Computed values

* IrGa2O6 [Pnnm]: DFT-LDA (remark: doubtful: it includes the strain energy of another functional's geometry) energy of formation -1.58 eV/atom